Q: What does r²SCAN give for ScPd₅Te in P4/mmm?
A: The surface energy γ of the lowest-energy face in its most stable termination is 0.14 J m-2 and the WF of the most easily formed facet in its most stable termination is 4.57 eV.

Task: estimate the r²SCAN result for HfZn₄ in Imma.
Answer: surface energy γ of the lowest-energy face in its most stable termination 1.07 J m-2 and WF of the most easily formed facet in its most stable termination 4.26 eV

Q: What does r²SCAN give for MnFeSn₄ in I422?
A: The surface energy γ of the lowest-energy face in its most stable termination is 0.57 J m-2 and the WF of the most easily formed facet in its most stable termination is 4.48 eV.

Task: estimate the r²SCAN result for Sc₃ZrO₆ in P2₁/m.
Answer: surface energy γ of the lowest-energy face in its most stable termination 1.28 J m-2 and WF of the most easily formed facet in its most stable termination 3.21 eV

Q: What does r²SCAN give for Nb₃CP in Cmcm?
A: The surface energy γ of the lowest-energy face in its most stable termination is 1.51 J m-2.

Task: estimate the r²SCAN result for Sc₅As₂Se₂ in Cmce.
Answer: surface energy γ of the lowest-energy face in its most stable termination 0.59 J m-2 and WF of the most easily formed facet in its most stable termination 3.43 eV

Q: What does r²SCAN give for Hf₂SnC MAX phase?
A: The surface energy γ of the lowest-energy face in its most stable termination is 1.20 J m-2 and the WF of the most easily formed facet in its most stable termination is 5.15 eV.

Task: estimate the r²SCAN result for Ti₅O in C2/c.
Answer: surface energy γ of the lowest-energy face in its most stable termination 2.07 J m-2 and WF of the most easily formed facet in its most stable termination 3.80 eV

Task: estimate the r²SCAN result for Sc2O in P-3m1.
Answer: surface energy γ of the lowest-energy face in its most stable termination 1.11 J m-2 and WF of the most easily formed facet in its most stable termination 3.18 eV

Task: estimate the r²SCAN result for Sc₅HfN₅ in C2/m.
Answer: surface energy γ of the lowest-energy face in its most stable termination 1.37 J m-2 and WF of the most easily formed facet in its most stable termination 2.37 eV

Task: estimate the r2SCAN+rVV10 result for pyrophanite (MnTiO₃) in R-3.
Answer: surface energy γ of the lowest-energy face in its most stable termination 1.13 J m-2

Q: What does r²SCAN give for ScZr₂In in P4/mmm?
A: The surface energy γ of the lowest-energy face in its most stable termination is 1.13 J m-2 and the WF of the most easily formed facet in its most stable termination is 3.43 eV.